We ran ωB97M-V/SMD//B3LYP-D4 on the aqueous cleavage of the B-O bond of B(OH)2-OSi(OH)3 (a cluster model of borosilicate glass) by HF2⁻ (no further explicit waters, etchant at 1 mol/L, associative path) (remark: this method missed its lab check; the change with temperature is unreliable; with so few waters the barrier may be far off) and found that its Gibbs energy barrier at 80 °C (largest rise from the reactants or any minimum reached first) is 55.2 kJ/mol and its log10 of the Eyring rate per bond in s⁻¹ (80 °C, 1 mol/L of etchant) is 4.7. We ran ωB97M-V/SMD//B3LYP-D4 on Al(OH)₂(H₂O)–SbH₂ + H₃O⁺(aq) (Al–Sb acid hydrolysis, AlSb cluster model) (1 M etchant, +3 explicit H2O, hydrolytic cleavage) (remark: this method missed its lab check; the change with temperature is unreliable; the metal has fewer neighbors than in many solids, so may react far more easily than its film; the metal may hold too few waters; ωB97M-V's barriers on metals are below measured ones) and found that its Gibbs energy barrier at 80 °C (largest rise from the reactants or any minimum reached first) is 25.6 kJ/mol, its log10 of the Eyring rate per bond in s⁻¹ (80 °C, 1 mol/L of etchant) is 9.1, its Gibbs energy barrier at 160 °C (largest rise from the reactants or any minimum reached first) is 42.4 kJ/mol and its log10 of the Eyring rate per bond in s⁻¹ (160 °C, 1 mol/L of etchant) is 7.8.